* Mg3Pd2Ga2 [R-3m]: r²SCAN spectral position of the reflectivity minimum 410 nm, dip reflectance 52 %
* ScMnPd2 [P4/mmm]: r²SCAN spectral position of the reflectivity minimum 480 nm, dip reflectance 39 %